Simulation summary

With transition-state theory on r²SCAN+rVV10, we obtain for the reaction SiH3(NSi2H6) → SiH2(NSi2H6)* + H* at a full inhibitor layer of aniline (bound by aniline → C6H6N* + ½ H2; 4.5 per nm²) on TiN (100), bare (1.78 nm² surface unit cell, gas-phase pressure of 10 Pa) (remark: not checked against measurements; assumes that the H is carried off; its electronic state is in doubt; with estimated vibrations) a log10 of the site-normalised net rate (s⁻¹) at 150 °C, parallel reactions not considered of -18.6, a log10 of the site-normalised net rate (s⁻¹) at 250 °C, parallel reactions not considered of -16.0 and a log10 of the site-normalised net rate (s⁻¹) at 350 °C, parallel reactions not considered of -14.0.

With transition-state theory on optB88-vdW//r²SCAN+rVV10, we obtain for the reaction O-H* + HfCp(OMe)3 → O-Hf(OMe)3* + CpH (HfCp(OMe)3 = (cyclopentadienyl)trimethoxohafnium) at a full inhibitor layer of acetic acid (bound by AcOH + OH* → C2H3O2* + H2O; 6.7 per nm²), less one molecule per cell, on amorphous HfO2 surface with an OH density of 6.7 nm⁻² (1.19 nm² surface unit cell, gas-phase pressure of 10 Pa) (remark: not checked against measurements; a surface atom is drawn up, over an unknown barrier; an unconfirmed saddle; one patch of a glass that a learned potential made; with estimated vibrations) a log10 of the site-normalised net rate (s⁻¹) at 150 °C, parallel reactions not considered of -12.5, a log10 of the site-normalised net rate (s⁻¹) at 250 °C, parallel reactions not considered of -11.5 and a log10 of the site-normalised net rate (s⁻¹) at 350 °C, parallel reactions not considered of -10.8.

Calculations on the reaction 2 CH3SO3* → C2H6SO3* + SO3* at a full inhibitor layer of methanesulfonic acid (bound by MeSO3H → CH3SO3* + ½ H2; 5.4 per nm²) on pristine Cu(111) (1.48 nm² supercell) with transition-state theory on rev-vdW-DF2//r²SCAN+rVV10 (remark: r2SCAN+rVV10 missed its lab check on layers' densities and losses; faster ways of decomposing weren't searched; other bonds change too; the product can fall back, so it assumes a further step that takes 1 s; the products may lie far above their lowest places; with estimated vibrations) yield a log10 of the site-normalised net rate (s⁻¹) at 150 °C, parallel reactions not considered of -9.8, a log10 of the site-normalised net rate (s⁻¹) at 250 °C, parallel reactions not considered of -7.9, a log10 of the site-normalised net rate (s⁻¹) at 350 °C, parallel reactions not considered of -6.7 and a log10 of the site-normalised net rate (s⁻¹) at 450 °C, parallel reactions not considered of -5.8.

Calculations on the reaction Hf(MeCp)2Me2 → Hf(MeCp)2Me* + Me* (Hf(MeCp)2Me2 = dimethylbis(methylcyclopentadienyl)hafnium) on pristine Mo(110) (1.12 nm² surface unit cell, gas-phase pressure of 10 Pa) with transition-state theory on r²SCAN+rVV10 (remark: this method missed its lab check on sticking probabilities; crowded by its periodic images; from a constrained structure, not a true saddle; other bonds change too; the adsorbed molecule has a nearly broken bond; the product can fall back, so it assumes a further step that takes 1 s; with estimated vibrations) yield a log10 of the site-normalised net rate (s⁻¹) at 150 °C, parallel reactions not considered of 1.7, a log10 of the site-normalised net rate (s⁻¹) at 250 °C, parallel reactions not considered of 3.4, a log10 of the site-normalised net rate (s⁻¹) at 350 °C, parallel reactions not considered of 3.1 and a log10 of the site-normalised net rate (s⁻¹) at 450 °C, parallel reactions not considered of 2.7.

Calculations on the reaction O-H* + MoCl5 → O-MoCl4* + HCl at a full inhibitor layer of (dimethylamino)dimethyl(3,3,3-trifluoropropyl)silane (bound by SiMe2(C2H4CF3)(NMe2) + H* → SiC5H10F3* + C2H7N; 2.1 per nm²) on amorphous SiO2 surface with an OH density of 4.1 nm⁻² (1.45 nm² surface unit cell, gas-phase pressure of 10 Pa) with transition-state theory on r²SCAN+rVV10 (remark: not checked against measurements; an unconfirmed saddle; one patch of a glass that a learned potential made; the slab has a lower form; with estimated vibrations) yield a log10 of the site-normalised net rate (s⁻¹) at 250 °C, parallel reactions not considered of -5.4, a log10 of the site-normalised net rate (s⁻¹) at 400 °C, parallel reactions not considered of -4.4 and a log10 of the site-normalised net rate (s⁻¹) at 550 °C, parallel reactions not considered of -3.6.

Calculations on the reaction Ru(tmm)(CO)3 → Ru(tmm)(CO)2* + CO (Ru(tmm)(CO)3 = tricarbonyl(trimethylenemethane)ruthenium) at a full inhibitor layer of (dimethylamino)trimethylsilane (bound by SiMe3(NMe2) + H* → SiC3H9* + C2H7N; 3.4 per nm²), less one molecule per cell, on Si(100)-(2×1) surface with one OH and one H per dimer and all OH groups aligned on one side of the row (1.18 nm² surface unit cell, gas-phase pressure of 10 Pa) with transition-state theory on optB88-vdW//r²SCAN+rVV10 (remark: not checked against measurements; from a constrained structure, not a true saddle; with estimated vibrations) yield a log10 of the site-normalised net rate (s⁻¹) at 150 °C, parallel reactions not considered of -12.7, a log10 of the site-normalised net rate (s⁻¹) at 250 °C, parallel reactions not considered of -10.4 and a log10 of the site-normalised net rate (s⁻¹) at 350 °C, parallel reactions not considered of -8.8.

Calculations on the reaction [C2H3O2]* + MoO2Cl2 → Cl* + [C2H3O2]MoO2Cl* at a full inhibitor layer of acetic acid (bound by AcOH + OH* → C2H3O2* + H2O; 4.1 per nm²) on amorphous MoO3 with 4.1 OH per nm² (a model of molybdenum's native oxide) (1.46 nm² cell, gas at 10 Pa) with transition-state theory on ωB97M-V//r²SCAN+rVV10 (remark: not checked against measurements; a structure isn't fully relaxed; from a constrained structure, not a true saddle; one patch of a glass that a learned potential made; the product can fall back, so it assumes a further step that takes 1 s; the reference layer relaxed to a lower form; with estimated vibrations) yield a log10 of the site-normalised net rate (s⁻¹) at 250 °C, parallel reactions not considered of -4.7, a log10 of the site-normalised net rate (s⁻¹) at 400 °C, parallel reactions not considered of -6.9 and a log10 of the site-normalised net rate (s⁻¹) at 550 °C, parallel reactions not considered of -8.2.

Calculations on the reaction N-H* + Hf(NMe2)4 → N-Hf(NMe2)3* + HNMe2 (Hf(NMe2)4 = tetrakis(dimethylamido)hafnium) at a full inhibitor layer of (3-aminopropyl)triethoxysilane (bound by APTES → SiC9H22NO3* + H*; 1.7 per nm²) on amorphous Si3N4 with 4.3 NH2 and 4.3 NH per nm² (1.16 nm² cell, gas at 10 Pa) with transition-state theory on rev-vdW-DF2//r²SCAN+rVV10 (remark: not checked against measurements; an unconfirmed saddle; its edge-sharing tetrahedra may be unusually reactive; one patch of a glass that a learned potential made; the reference layer relaxed to a lower form; the separated products may be too high; the slab has a lower form; with estimated vibrations) yield a log10 of the site-normalised net rate (s⁻¹) at 150 °C, parallel reactions not considered of -10.9, a log10 of the site-normalised net rate (s⁻¹) at 250 °C, parallel reactions not considered of -10.3 and a log10 of the site-normalised net rate (s⁻¹) at 350 °C, parallel reactions not considered of -9.9.

With transition-state theory on rev-vdW-DF2//r²SCAN+rVV10, we obtain for the reaction [C5H7O2]* + Ru(cymene)(chd) → [C5H7O2]Ru(cymene)* + chd (Ru(cymene)(chd) = (1,3-cyclohexadiene)(p-cymene)ruthenium) at a full inhibitor layer of acetylacetone (enol) (bound by Hacac → C5H7O2* + ½ H2; 2.5 per nm²) on pristine Ru(0001) (1.57 nm² surface unit cell, gas-phase pressure of 10 Pa) (remark: not checked against measurements; from a constrained structure, not a true saddle; other bonds change too; the products lie above the transition state; with estimated vibrations) a log10 of the site-normalised net rate (s⁻¹) at 150 °C, parallel reactions not considered of -25.2, a log10 of the site-normalised net rate (s⁻¹) at 250 °C, parallel reactions not considered of -20.0 and a log10 of the site-normalised net rate (s⁻¹) at 350 °C, parallel reactions not considered of -16.6.

Calculations on the reaction Hf(NMe2)4 → C8H23HfN4* + H* (by C-H scission; Hf(NMe2)4 = tetrakis(dimethylamido)hafnium) at a full inhibitor layer of 1-octanethiol (bound by OctSH → C8H17S* + ½ H2; 6.1 per nm²), less one molecule per cell, on pristine W(110) (1.48 nm² surface unit cell, gas-phase pressure of 10 Pa) with transition-state theory on rev-vdW-DF2//r²SCAN+rVV10 (remark: not checked against measurements; from a constrained structure, not a true saddle; the final products' energy is unknown; the inhibitors move aside, over an unknown barrier; with estimated vibrations) yield a log10 of the site-normalised net rate (s⁻¹) at 150 °C, parallel reactions not considered of -65.5, a log10 of the site-normalised net rate (s⁻¹) at 250 °C, parallel reactions not considered of -54.3 and a log10 of the site-normalised net rate (s⁻¹) at 350 °C, parallel reactions not considered of -46.6.